DFT results

Crystal; Case; Method; Remark; Result
AlN(10-10) surface with each top-layer Al capped by one NH2 and each top-layer N by one H; "band of the Al-N stretch of NH2 bonded to Al (mixed with the motion of the slab's own bonds; rock of NH2 bonded to Al; 5 modes per cell) at the reacting site after the step N-H* + HfCl4 → N-HfCl3* + HCl, simulation cell of 0.9 nm²"; r2SCAN+rVV10; "noisy force constants; the product may have lower forms"; "Cartesian force constant between the bond's two atoms (along the bond) 16.3 eV/Å²; share of the named motion in the band 63 %"
amorphous InGaZnO4 with 6.9 OH/nm²; band of the O-H stretch of hydrogen-bonded OH bonded to two Zn (one mode per cell) at the reacting site before the step O-H* + O-AlMe2* → (O)2AlMe* + CH4 (earlier: AlMe3 monomer binds at O-H and loses Me as CH4), simulation cell of 1.2 nm²; r2SCAN+rVV10; "one small patch, and a learned potential made the glass; noisy force constants"; Cartesian force constant between the bond's two atoms (along the bond) 44.2 eV/Å²